Simulation summary

When Nb2WMo in F-43m is calculated with rMS-RPBEl, the density of states within about 0.4 eV of the Fermi level is 0.663 states/eV per atom.
When Al substituting for Ni in CaNi₄Ga₈ in C2/m, no. 12 (1 in 8) is calculated with r2SCAN meta-GGA, the density of states within about 0.4 eV of the Fermi level is 0.313 states/eV per atom.
We ran HSE06 hybrid DFT on Sn substituting for Ge (site 1 of 2) in SrMgRh₂Ge₂ in P4mm, no. 99 (1 in 8) and found that its density of states within about 0.4 eV of the Fermi level is 0.307 states/eV per atom.
When CaZn₁₁ in I4₁/amd, no. 141 is calculated with DFT-LDA, the density of states within about 0.4 eV of the Fermi level is 0.197 states/eV per atom.